In the lab, RbBr (Fm-3m) at ambient pressure shows a linear thermal expansion coefficient of 37.6 10⁻⁶/K (300 K). In the lab, RbBr (NaCl structure, Fm-3m) at ambient pressure shows a Grüneisen parameter of 1.43 (298 K, thermodynamic). With GGA-PBE, we obtain for rock-salt RbBr (space group Fm-3m) (at 3 GPa) (remark: doubtful) a mean linear thermal expansion coefficient at 300 K of 18.70 10⁻⁶/K and a mean Grüneisen parameter at 300 K of 1.282.
With PBE0@PBE, we obtain for Mg3Sb2 (space group P-3m1) (at 1 GPa) a calculated smallest direct gap of 2.394 eV.